Calculated properties

r2SCAN-D4//ωB97X-D3(BJ) gives the gas-phase dissociative electron attachment e⁻ + Zr(SMe)4 → Zr(SMe)3 + SMe⁻ (remark: not checked against measurements) a thermochemical threshold energy at 0 K of 1.87 eV.
r2SCAN gives O-adsorbed NiAl(110) surface in the CsCl structure, 1 O atom per cell (in-plane cell area 93 Å²) (remark: not checked against measurements) a fraction of reflected electrons that keep their in-plane wavevector of 0.64 and a fraction of electrons reflected into another band of 0.07.
harmonic transition-state theory on RPBE//rev-vdW-DF2 predicts that CH3Cl(ads) → CH3(ads) + Cl(ads) on Si-terminated tetragonal MoSi2(112) has a log10 of the forward rate constant in s⁻¹ (200 °C) of 4.2, a log10 of the forward rate constant in s⁻¹ (300 °C) of 5.5, a log10 of the forward rate constant in s⁻¹ (400 °C) of 6.5, a log10 of the backward rate constant in s⁻¹ (300 °C, per site at unit coverages) of -14.3 and a log10 of the reaction probability per collision from the gas (300 °C) of -9.8.
r2SCAN+rVV10//rev-vdW-DF2 predicts that BH2Cl adsorbed on W(110) (remark: the same calculation in rev-vdW-DF2 missed its lab check on binding energies) has a harmonic free energy of adsorption at 10 Pa (200 °C) of -1.92 eV, a harmonic free energy of adsorption at 10 Pa (300 °C) of -1.65 eV and a harmonic free energy of adsorption at 10 Pa (400 °C) of -1.39 eV.
r2SCAN+rVV10//rev-vdW-DF2 gives the reaction Mo((CH3)3CN)* → Mo* + (CH3)3CN* on Mo(110) precovered with 10.7 O per nm² (1.12 nm² cell) (remark: the same calculation in rev-vdW-DF2 missed its lab check on clean surfaces' barriers; the layer rearranges into a higher form than its reference, and a lower one may exist; the layer has a lower arrangement that the search missed; no saddle, and the path may rise further) an energy of the proposed path's top above the adsorbed reactant of 0.28 eV.
HSE06 gives V_O with added Cl near the a-HfO2/a-In3GaZn2O8 interface (at a depth of 0.5 Å in amorphous In3GaZn2O8 from interface 1) (remark: one site in one model) a net spin moment (charge state +1) of 0.00 μB, a length of the Cl atom's shortest bond, to Zn (charge state +1) of 2.235 Å and an intrinsic atomic orbital (IAO) charge of the Cl atom (charge state +1) of -0.37 e.
ωB97M-V//ωB97X-D3(BJ) predicts that the gas-phase dissociative ionization e⁻ + Cu(OMe)2 → Cu(OMe) + OCH3⁺ (rearranged) + 2 e⁻ (remark: not checked against measurements; the double hybrid and the other functionals disagree) has a thermochemical threshold energy at 0 K of 9.64 eV.
r2SCAN with HSE06 band edges gives a P-for-Zn substitution (P_Zn) in zinc blende ZnSe (chemical potentials referenced to the elemental phases) (remark: not checked against measurements) a formation energy with Fermi level in mid gap of 3.64 eV and a most stable charge with Fermi level in mid gap of 1 e.
HSE06-D3(BJ)//r2SCAN+rVV10 predicts that the ligand transfer F* + Al(CH3)3 → CH3* + AlF(CH3)2, which hands CH3 to a top Sn atom (originally bonded to 6 F) on (001) SnF4 surface (1.65 nm² surface cell) (remark: not checked against measurements) has a reaction energy (from the separated reactants to the separated products) of -2.07 eV, a reaction energy (from the separated reactants to the adsorbed products, before desorption) of -2.98 eV and a desorption energy of the gaseous product of 0.91 eV.
rev-vdW-DF2 gives CH3CH(CH2)CH3 adsorbed on Al/Rh-terminated RhAl(110) (remark: this method missed its lab check) a formation energy (against CH4(g) and H2(g)) of 2.28 eV.
HSE06 on r2SCAN geometries predicts that a Zn atom (bonded to 4 O at 1.87 to 2.13 Å) in underdense amorphous InGaZnO4 of density 5.24 g/cm³ (quenched, defect-free, sample ID 7) (remark: such values missed their lab check; a learned potential made the glass; the sign means little, as η is near 1) has a quadrupole coupling C_Q of ⁶⁷Zn of -29.2 MHz.
harmonic transition-state theory on RPBE//rev-vdW-DF2 predicts that CCHCHCHO(ads) → CCHCHCO(ads) + H(ads) on the Ru(10-11) surface has a log10 of the forward rate constant in s⁻¹ (200 °C) of 10.2, a log10 of the forward rate constant in s⁻¹ (300 °C) of 10.7, a log10 of the forward rate constant in s⁻¹ (400 °C) of 11.1 and a log10 of the backward rate constant in s⁻¹ (300 °C, per site at unit coverages) of 6.6.